DFT results

Rb₃Mn₂F₉ in Cm; r2SCAN+U+rVV10; formation energy from the elements -2.94 eV atom⁻¹
NaPdF₃ in Pnma; HSE; max. atomic moment 1.41 μB; net magnetization 0.00 T; magnetic energy difference ΔE = E_other − E_FM (lowest-energy other order) -109 meV per magnetic atom
Ta₅VIrAu in Pmm2; r²SCAN; max. atomic moment 1.03 μB; net magnetization 0.09 T; magnitude of the spin polarization at the Fermi level 9 %; magnetic energy difference ΔE = E_other − E_FM (lowest-energy other order) 15 meV per magnetic atom
chalcopyrite copper iron sulfide; r²SCAN; decomposition energy ΔE_d (compound minus competing phases) -82 meV/atom
Ti₃O in R-3m; GGA-PBEsol; formation energy from the elements -1.37 eV atom⁻¹
ThSbN in P4/nmm, nonmagnetic calculation; r²SCAN; density 8.61 g/cm^3; crystal binding energy relative to isolated atoms 5.90 eV atom⁻¹; total DOS at the Fermi energy 0.184 per eV per atom
LaAu₂ in P6/mmm; r²SCAN; density 12.14 g/cm^3; decomposition energy ΔE_d (compound minus competing phases) -50 meV/atom; crystal binding energy relative to isolated atoms 4.48 eV atom⁻¹; total DOS at the Fermi energy 0.72 per eV per atom
FrMnF₃ in P6₃/mmc; r²SCAN; density 5.60 g/cm^3; decomposition energy ΔE_d (compound minus competing phases) 42 meV/atom
copper nitride (Cu₃N) in Pm-3m; HSE; calculated smallest valence-to-conduction band separation at the same k-point 1.61 eV; vs observed: Cu3N (Pm-3m): smallest direct gap = 2.15 eV (film, deposited in pure N2 at 5.0 Pa, Tauc plot)
Y₆FeTe₂ in P-62m; GGA-PBE; max. atomic moment 1.60 μB; net magnetization 0.03 T; magnitude of the spin polarization at the Fermi level 15 %; magnetic energy difference ΔE = E_other − E_FM (lowest-energy other order) 14 meV per magnetic atom
Yb4Bi3 in I-43d; GGA-PBE; formation energy from the elements -0.82 eV atom⁻¹
La₂MnFeSi₄ in Amm2; r²SCAN; density 5.45 g/cm^3; decomposition energy ΔE_d (compound minus competing phases) 15 meV/atom; crystal binding energy relative to isolated atoms 4.91 eV atom⁻¹; total DOS at the Fermi energy 0.46 per eV per atom
K₂Sr(O₂)₂ in I-42d; r²SCAN; atomic volume 18.1 A^3/atom
Rh₂CdIn in Fm-3m; r²SCAN; formation energy from the elements -0.38 eV atom⁻¹
VMn2B2C in Cmmm; GGA-PBE; formation energy from the elements -0.48 eV atom⁻¹
Na3Au5Ga7 in C2, no spin; r²SCAN; atomic volume 20.0 A^3/atom